Calculations on AgIr3Sc4 (11-20) (space group No. 166) (9.1 Å thick layer) with PBEsol yield a work function of 3.94 eV.

With PBEsol, we obtain for AlZn2PdPt2Ti3 (010) (space group No. 38) (12.8 Å thick layer) a work function of 4.49 eV.

Calculations on SnAu2Ba (11-20) (space group No. 166) (11.9 Å thick layer) with HSE06 yield a work function of 3.79 eV.

Calculations on a sheet of CoTe (space group P4/nmm) (2 layers) with TASK yield a work function of 3.91 eV.

With rev-vdW-DF2, we obtain for VNb2TaC2 (11-20) (space group No. 156) (4.6 Å thick layer) (remark: doubtful) a work function of 3.62 eV.

With r²SCAN, we obtain for GaIn4Hf2 (100) (space group No. 127) (5.0 Å thick layer) a work function of 4.28 eV.

With LDA, we obtain for the (10-10) surface of MgAg3Zn3 (space group P63/m) (13.0 Å film) a work function of 4.29 eV.

With mBEEF, we obtain for BiAlS2 (11-20) (space group No. 166) (8.7 Å thick layer) a work function of 5.03 eV.

Calculations on NiNb8 (100) (space group No. 139) (14.3 Å thick layer) with BEEF-vdW yield a work function of 3.86 eV.

Calculations on the (110) surface of VNi2Al3 (space group P4/mmm) (3.9 Å film) with r²SCAN yield a work function of 4.48 eV.

With AM05, we obtain for Al2Ru (001) (space group No. 139) (12.6 Å thick layer) a work function of 2.74 eV.

Calculations on Ga2Co3V (110) (space group No. 123) (11.4 Å thick layer) with vdW-DF2 yield a work function of 4.96 eV.

With AM05, we obtain for Cu4HfY (101) (space group No. 123) (9.3 Å thick layer) a work function of 3.76 eV.

Calculations on Al substituting for Ge (Al_Ge) in a sheet of SnGeTe3 (site fraction 1/6) with HSE06 yield a work function of 5.04 eV.

With LDA, we obtain for AgMg2Ca3 (110) (space group No. 123) (10.5 Å thick layer) a work function of 2.15 eV.

With BEEF-vdW, we obtain for the (11-20) surface of HgSbAs (space group P3m1) (15.8 Å film) a work function of 4.38 eV.

With PBEsol, we obtain for MgCa2Sr2 (100) (space group No. 139) (4.2 Å thick layer) a work function of 2.82 eV.

Calculations on MoW2Nb2Ta (010) (space group No. 38) (9.0 Å thick layer) with HSE06 yield a work function of 4.76 eV.

With PBEsol, we obtain for Rh6IrFe2 (100) (space group No. 12) (12.4 Å thick layer) a work function of 5.03 eV.

Calculations on CuNi3Co2 (0001) (space group No. 164) (18.2 Å thick layer) with SOGGA yield a work function of 4.96 eV.

With GAM, we obtain for a (110) thin film of GaZnSc2 (thickness: approx. 9 Å) a work function of 3.79 eV.

Calculations on AlInPd2Ba (100) (space group No. 129) (9.1 Å thick layer) with PBEsol yield a work function of 3.41 eV.

With r²SCAN, we obtain for GaInLaCa (110) (space group No. 216) (5.3 Å thick layer) a work function of 3.24 eV.

Calculations on the (100) surface of ScPtCu (space group I4mm) (8.4 Å film) with PBEsol yield a work function of 3.87 eV.

Calculations on MoCuO4 (100) (space group No. 63) (8.4 Å thick layer) with r2SCAN+rVV10 yield a work function of 6.20 eV.

Calculations on a (001) thin film of GaAg6Au5 (~12 Å slab cut parallel to {110} of the tetragonal parent structure, with Cd occupying the outermost Ag sites) with HSEsol (remark: doubtful) yield a work function of 4.34 eV.

Calculations on a two-dimensional crystal of Sb3Se4 with r²SCAN yield a work function of 4.56 eV.

With PBEsol, we obtain for a (001) film of Sc2Ti2CBi2 (about 15 Å thick (on the ordered crystal's own axes), with Lu for the outermost Sc) a work function of 3.01 eV.

Calculations on ZnMgSrGe2 (100) (space group No. 119) (4.4 Å thick layer) with PBEsol yield a work function of 3.09 eV.

Calculations on a two-dimensional crystal of V2SnPtSe8 (space group No. 12) (2 ML) with rVV10 (remark: doubtful: the cells may differ in a second way, such as a distortion that only some of them made, so their differences needn't come from the stated change) yield a work function of 5.40 eV.

Calculations on the (110) surface of Ta5Mo4Pt (space group P4/mmm) (6.8 Å film) with r2SCAN+SOC yield a work function of 4.73 eV.

Calculations on IrMn2Hf3 (110) (space group No. 123) (8.9 Å thick layer) with LDA yield a work function of 4.16 eV.